Calculated properties

MACE-MPA-0 (machine-learned potential) run on InZn₃LaBa in P3m1, No. 156 finished: V/N = 27.6 Å³/atom
MACE-MPA-0 (machine-learned potential) run on Al₄Ti in I4/m, No. 87 finished: V/N = 15.9 Å³/atom
PET-OMAD-S (machine-learned potential) run on Mg4CdS5 in I-4m2 (remark: without LO-TO splitting) finished: ω_max(Γ) = 398 1/cm
HSE run on Ta2NbTi3C3 in P3m1 finished: theoretical electronic band gap = 0.00 eV
PET-OMAD-S+D3(BJ) (machine-learned potential) run on BaNa₂SiTe₄ in I4̄2m, No. 121 (remark: without LO-TO splitting) finished: ω_max(Γ) = 351 1/cm
GGA-PBEsol run on Sr2PdCuP2 in P-6m2 finished: electronic density of states near the Fermi level (within about 0.2 eV) = 0.220 states/eV per atom
SCAN run on AlRh₇ in Fm3̄m, No. 225 (remark: doubtful: it includes the strain energy of another functional's geometry) finished: formation enthalpy = -0.31 eV/atom
HSE run on Mg5Se2Te3 in I-4m2 finished: electron band mass = 0.20 m0